## ScGa7N8 (space group Cm), (010) surface
r2SCAN results
E$_{surf}$: 2.40 J/m²

## orthorhombic Ca$_{2}$Si(011) slab
r2SCAN results
E$_{surf}$: 0.80 J/m²

## BeGeN2 (space group Pna21), (320) surface
r2SCAN results
remark: may be polar
E$_{surf}$: 2.36 J/m²

## gallium sulfide Ga$_{2}$S (space group #194), (10$\bar{1}$3)-oriented surface
r2SCAN+rVV10 results
E$_{surf}$: 0.21 J/m²

## yttrium vanadium boride YVB$_{4}$ (space group #191), (0001)-oriented surface
r2SCAN results
E$_{surf}$: 2.66 J/m²

## barium iron antimonide BaFe$_{2}$Sb$_{2}$ (space group #139), (103)-oriented surface
r2SCAN results
E$_{surf}$: 0.52 J/m²

## LiSi$_{2}$As$_{3}$(010) slab (space group #36)
r2SCAN+rVV10 results
E$_{surf}$: 0.64 J/m²

## Hf6CN5 (space group C2/m), (10-1) surface
r2SCAN results
E$_{surf}$: 1.74 J/m²